Simulation summary

1. MgSc$_{2}$SnO$_{6}$ (R3): r2SCAN shifted to the HSE06 gap direct optical absorption onset E$_{onset}$ at 1 μm⁻¹ 5.59 eV, calculated absorption threshold measured from the band-gap energy 0.02 eV, direct optical absorption onset E$_{onset}$ at 10 μm⁻¹ 6.13 eV, absorption coefficient at 589 nm from direct transitions 0.00 per μm, limiting efficiency of a 0.5-micrometre-thick solar cell based on the direct absorption spectrum 0.0 %
2. rhombohedral CrLuBa3S6 (R-3c, rhombohedral): r2SCAN+rVV10 shifted to the HSE06 gap direct optical absorption onset E$_{onset}$ at 1 μm⁻¹ 2.97 eV, calculated absorption threshold measured from the band-gap energy 0.04 eV, direct optical absorption onset E$_{onset}$ at 10 μm⁻¹ 3.26 eV, absorption coefficient at 589 nm from direct transitions 0.00 per μm, limiting efficiency of a 0.5-micrometre-thick solar cell based on the direct absorption spectrum 5.0 %
3. K$_{3}$(HF)$_{2}$(HSO$_{4}$)(SO$_{4}$) (C2): r2SCAN shifted to the HSE06 gap direct optical absorption onset E$_{onset}$ at 1 μm⁻¹ 8.88 eV, calculated absorption threshold measured from the band-gap energy 1.33 eV, direct optical absorption onset E$_{onset}$ at 10 μm⁻¹ 9.67 eV, absorption coefficient at 589 nm from direct transitions 0.00 per μm, limiting efficiency of a 0.5-micrometre-thick solar cell based on the direct absorption spectrum 0.0 %
4. Mg$_{2}$FeSbO$_{6}$ (P2$_{1}$/m): r2SCAN+U shifted to the HSE06 gap direct optical absorption onset E$_{onset}$ at 1 μm⁻¹ 3.82 eV, calculated absorption threshold measured from the band-gap energy 0.01 eV, direct optical absorption onset E$_{onset}$ at 10 μm⁻¹ 3.97 eV, absorption coefficient at 589 nm from direct transitions 0.00 per μm, limiting efficiency of a 0.5-micrometre-thick solar cell based on the direct absorption spectrum 0.2 %
5. YBi$_{2}$InO$_{6}$ (P2$_{1}$/c): r2SCAN shifted to the HSE06 gap direct optical absorption onset E$_{onset}$ at 1 μm⁻¹ 4.12 eV, calculated absorption threshold measured from the band-gap energy 0.11 eV, direct optical absorption onset E$_{onset}$ at 10 μm⁻¹ 4.45 eV, absorption coefficient at 589 nm from direct transitions 0.00 per μm, limiting efficiency of a 0.5-micrometre-thick solar cell based on the direct absorption spectrum 0.0 %
6. Na2LaSmS4 (P2/m): r2SCAN shifted to the HSE06 gap (remark: 4f levels left out) direct optical absorption onset E$_{onset}$ at 1 μm⁻¹ 3.70 eV, calculated absorption threshold measured from the band-gap energy 0.48 eV, direct optical absorption onset E$_{onset}$ at 10 μm⁻¹ 3.82 eV, absorption coefficient at 589 nm from direct transitions 0.00 per μm, limiting efficiency of a 0.5-micrometre-thick solar cell based on the direct absorption spectrum 0.6 %
7. Na$_{4}$Mn$_{2}$(P$_{2}$O$_{7}$)F$_{6}$ (P2/c): r2SCAN+U shifted to the HSE06 gap direct optical absorption onset E$_{onset}$ at 1 μm⁻¹ 3.59 eV, calculated absorption threshold measured from the band-gap energy 0.24 eV, direct optical absorption onset E$_{onset}$ at 10 μm⁻¹ 4.74 eV, absorption coefficient at 589 nm from direct transitions 0.00 per μm, limiting efficiency of a 0.5-micrometre-thick solar cell based on the direct absorption spectrum 0.3 %
8. K$_{4}$SeS (R-3m): r2SCAN+rVV10 shifted to the HSE06 gap direct optical absorption onset E$_{onset}$ at 1 μm⁻¹ 3.33 eV, calculated absorption threshold measured from the band-gap energy 0.22 eV, direct optical absorption onset E$_{onset}$ at 10 μm⁻¹ 3.92 eV, absorption coefficient at 589 nm from direct transitions 0.00 per μm, limiting efficiency of a 0.5-micrometre-thick solar cell based on the direct absorption spectrum 2.3 %
9. C7H4BrNO3 (P21/c): r2SCAN+rVV10 shifted to the HSE06 gap direct optical absorption onset E$_{onset}$ at 1 μm⁻¹ 3.58 eV, calculated absorption threshold measured from the band-gap energy 0.10 eV, direct optical absorption onset E$_{onset}$ at 10 μm⁻¹ 3.91 eV, absorption coefficient at 589 nm from direct transitions 0.00 per μm, limiting efficiency of a 0.5-micrometre-thick solar cell based on the direct absorption spectrum 0.9 %
10. C$_{16}$H$_{8}$O$_{10}$V$_{2}$ (I4$_{1}$22): r2SCAN+rVV10 shifted to the HSE06 gap direct optical absorption onset E$_{onset}$ at 1 μm⁻¹ 3.27 eV, calculated absorption threshold measured from the band-gap energy 0.15 eV, direct optical absorption onset E$_{onset}$ at 10 μm⁻¹ 4.33 eV, absorption coefficient at 589 nm from direct transitions 0.00 per μm, limiting efficiency of a 0.5-micrometre-thick solar cell based on the direct absorption spectrum 0.8 %
11. monoclinic FeRbCl3 (C2/c, monoclinic): r2SCAN+U shifted to the HSE06 gap direct optical absorption onset E$_{onset}$ at 1 μm⁻¹ 3.64 eV, calculated absorption threshold measured from the band-gap energy 0.02 eV, direct optical absorption onset E$_{onset}$ at 10 μm⁻¹ 5.30 eV, absorption coefficient at 589 nm from direct transitions 0.00 per μm, limiting efficiency of a 0.5-micrometre-thick solar cell based on the direct absorption spectrum 0.2 %
12. HfAs$_{2}$O$_{7}$ (C2/c): r2SCAN shifted to the HSE06 gap direct optical absorption onset E$_{onset}$ at 1 μm⁻¹ 6.56 eV, calculated absorption threshold measured from the band-gap energy 0.56 eV, direct optical absorption onset E$_{onset}$ at 10 μm⁻¹ 6.86 eV, absorption coefficient at 589 nm from direct transitions 0.00 per μm, limiting efficiency of a 0.5-micrometre-thick solar cell based on the direct absorption spectrum 0.0 %
13. Fr$_{2}$KAt$_{3}$ (P-3m1): r2SCAN+rVV10 shifted to the HSE06 gap direct optical absorption onset E$_{onset}$ at 1 μm⁻¹ 3.79 eV, calculated absorption threshold measured from the band-gap energy 0.04 eV, direct optical absorption onset E$_{onset}$ at 10 μm⁻¹ 4.71 eV, absorption coefficient at 589 nm from direct transitions 0.00 per μm, limiting efficiency of a 0.5-micrometre-thick solar cell based on the direct absorption spectrum 0.3 %
14. U3O7F (Amm2): r2SCAN+U shifted to the HSE06 gap direct optical absorption onset E$_{onset}$ at 1 μm⁻¹ 3.65 eV, calculated absorption threshold measured from the band-gap energy 0.56 eV, direct optical absorption onset E$_{onset}$ at 10 μm⁻¹ 4.49 eV, absorption coefficient at 589 nm from direct transitions 0.00 per μm, limiting efficiency of a 0.5-micrometre-thick solar cell based on the direct absorption spectrum 0.9 %
15. LiPaBr5 (C2/c): r2SCAN+rVV10 shifted to the HSE06 gap direct optical absorption onset E$_{onset}$ at 1 μm⁻¹ 4.53 eV, calculated absorption threshold measured from the band-gap energy 1.26 eV, direct optical absorption onset E$_{onset}$ at 10 μm⁻¹ 5.58 eV, absorption coefficient at 589 nm from direct transitions 0.00 per μm, limiting efficiency of a 0.5-micrometre-thick solar cell based on the direct absorption spectrum 0.2 %
16. Tl$_{4}$Cd$_{3}$F$_{10}$ (I4/mmm): r2SCAN shifted to the HSE06 gap direct optical absorption onset E$_{onset}$ at 1 μm⁻¹ 5.02 eV, calculated absorption threshold measured from the band-gap energy 0.01 eV, direct optical absorption onset E$_{onset}$ at 10 μm⁻¹ 5.49 eV, absorption coefficient at 589 nm from direct transitions 0.00 per μm, limiting efficiency of a 0.5-micrometre-thick solar cell based on the direct absorption spectrum 0.0 %
17. KAgS (Pnma): r2SCAN+rVV10 shifted to the HSE06 gap direct optical absorption onset E$_{onset}$ at 1 μm⁻¹ 3.41 eV, calculated absorption threshold measured from the band-gap energy 0.17 eV, direct optical absorption onset E$_{onset}$ at 10 μm⁻¹ 3.63 eV, absorption coefficient at 589 nm from direct transitions 0.00 per μm, limiting efficiency of a 0.5-micrometre-thick solar cell based on the direct absorption spectrum 1.6 %
18. RbNaUBr$_{6}$ (P-31c): r2SCAN+U shifted to the HSE06 gap direct optical absorption onset E$_{onset}$ at 1 μm⁻¹ 4.02 eV, calculated absorption threshold measured from the band-gap energy 0.85 eV, direct optical absorption onset E$_{onset}$ at 10 μm⁻¹ 4.08 eV, absorption coefficient at 589 nm from direct transitions 0.00 per μm, limiting efficiency of a 0.5-micrometre-thick solar cell based on the direct absorption spectrum 0.5 %
19. LiICl$_{6}$ (C2/m): r2SCAN+rVV10 shifted to the HSE06 gap direct optical absorption onset E$_{onset}$ at 1 μm⁻¹ 3.07 eV, calculated absorption threshold measured from the band-gap energy 0.33 eV, direct optical absorption onset E$_{onset}$ at 10 μm⁻¹ 3.13 eV, absorption coefficient at 589 nm from direct transitions 0.00 per μm, limiting efficiency of a 0.5-micrometre-thick solar cell based on the direct absorption spectrum 3.3 %
20. Na$_{3}$MnF$_{7}$ (Cm): r2SCAN+U shifted to the HSE06 gap direct optical absorption onset E$_{onset}$ at 1 μm⁻¹ 3.50 eV, calculated absorption threshold measured from the band-gap energy 0.08 eV, direct optical absorption onset E$_{onset}$ at 10 μm⁻¹ 6.20 eV, absorption coefficient at 589 nm from direct transitions 0.00 per μm, limiting efficiency of a 0.5-micrometre-thick solar cell based on the direct absorption spectrum 0.9 %
21. Zn$_{2}$SnTa$_{2}$O$_{8}$ (C2/c): r2SCAN shifted to the HSE06 gap direct optical absorption onset E$_{onset}$ at 1 μm⁻¹ 3.79 eV, calculated absorption threshold measured from the band-gap energy 0.09 eV, direct optical absorption onset E$_{onset}$ at 10 μm⁻¹ 3.89 eV, absorption coefficient at 589 nm from direct transitions 0.00 per μm, limiting efficiency of a 0.5-micrometre-thick solar cell based on the direct absorption spectrum 0.3 %
22. NbOBr2Cl (C2): r2SCAN+rVV10 shifted to the HSE06 gap direct optical absorption onset E$_{onset}$ at 1 μm⁻¹ 3.36 eV, calculated absorption threshold measured from the band-gap energy 0.27 eV, direct optical absorption onset E$_{onset}$ at 10 μm⁻¹ 3.46 eV, absorption coefficient at 589 nm from direct transitions 0.00 per μm, limiting efficiency of a 0.5-micrometre-thick solar cell based on the direct absorption spectrum 2.1 %
23. C$_{13}$H$_{20}$ClN$_{3}$O$_{2}$ (P-1): r2SCAN+rVV10 shifted to the HSE06 gap direct optical absorption onset E$_{onset}$ at 1 μm⁻¹ 4.00 eV, calculated absorption threshold measured from the band-gap energy 0.03 eV, direct optical absorption onset E$_{onset}$ at 10 μm⁻¹ 4.00 eV, absorption coefficient at 589 nm from direct transitions 0.00 per μm, limiting efficiency of a 0.5-micrometre-thick solar cell based on the direct absorption spectrum 0.0 %
24. Zn$_{2}$MnTa$_{2}$O$_{8}$ (C2/c): r2SCAN+U shifted to the HSE06 gap direct optical absorption onset E$_{onset}$ at 1 μm⁻¹ 4.23 eV, calculated absorption threshold measured from the band-gap energy 0.02 eV, direct optical absorption onset E$_{onset}$ at 10 μm⁻¹ 4.55 eV, absorption coefficient at 589 nm from direct transitions 0.00 per μm, limiting efficiency of a 0.5-micrometre-thick solar cell based on the direct absorption spectrum 0.0 %